Computed values

PBE run on Ga6SbPSe4 (C2/m) finished: mean distance from the Se site to its 6 nearest neighbours = 2.784 Å